First-principles data

orthorhombic Na2BeSe2 (sodium beryllium selenide) in Ibam, #72 was studied in r2SCAN, where its max. phonon frequency equals 513 cm^-1, its average phonon frequency equals 194 cm^-1, its Debye characteristic temperature from the first moment of the phonon spectrum equals 373 K, its largest frequency gap in the phonon band structure equals 151 cm^-1, its energy of zero-point lattice vibrations equals 36.1 meV/atom and its isochoric specific heat capacity (298 K) equals 0.533 J/(g K).

cavoite (CaV3O7) was studied in r2SCAN+U, where its max. phonon frequency equals 1072 cm^-1, its highest LO phonon frequency at Γ equals 1069 cm^-1, its average phonon frequency equals 402 cm^-1, its Debye characteristic temperature from the first moment of the phonon spectrum equals 771 K, its largest frequency gap in the phonon band structure equals 231 cm^-1 and its energy of zero-point lattice vibrations equals 74.7 meV/atom.